[PET-MAD (a learned potential)] Σ19(331) GB in Rh: grain boundary formation energy = 1.21 J/m^2, excess volume = 0.267 Å
[r²SCAN (VASP, on a learned potential's structure, coarse mesh)] (10-13) grain boundary of ruthenium: grain boundary formation energy = 0.89 J/m^2
[PET-MAD (a learned potential)] Σ13(320) copper grain boundary: grain boundary formation energy = 0.831 J/m^2, excess volume = 0.247 Å
[PET-MAD (a learned potential)] Σ = 17 (410) boundary in iridium: grain boundary formation energy = 1.75 J/m^2, excess volume = 0.378 Å